First-principles data

- the gas-phase reaction Al(CH3)Br2 → AlBr2 + CH3: a collision-limit estimate on CCSD(T)//PBE0-D3(BJ) with Lindemann falloff (remark: not checked against measurements) upper bound on the rate constant as log10(k/s⁻¹), 300 °C, 100 Pa N₂ -13.5
- gas-phase reaction Al(CH3)Br2 → Al(CH3)Br + Br: a collision-limit estimate on PBE0-D3(BJ) with Lindemann falloff (remark: not checked against measurements) upper bound on the rate constant as log10(k/s⁻¹), 300 °C, 100 Pa N₂ -20.5